Q: What does r²SCAN give for Zr2MoCoIr2Si3 (Amm2)?
A: The mean density of states in a window of roughly ±0.2 eV centred on EF is 0.291 states/eV per atom, the DOS spin polarization near EF is -34.02 % and the maximum atom-resolved spin moment is 1.149 Bohr magnetons.

Task: estimate the PBEsol result for the potassium niobium sulfide K3Nb2S11 (C2/c) (remark: without LO-TO splitting).
Answer: highest Γ-point phonon frequency 517 cm-1